Computed values

r2SCAN+rVV10 predicts that lithium gallium iodide (LiGa4I5) (I4, no. 79) has a basal-plane hole effective mass of 0.63 m_0 and a hole effective mass along c of 0.35 m_0. r2SCAN+rVV10 gives In2Sb2O5Cl2 (P-1, no. 2) an average Bader charge of In of 1.97 e, an average Bader charge of Sb of 1.92 e, an average Bader charge of O of -1.28 e and an average Bader charge of Cl of -0.68 e.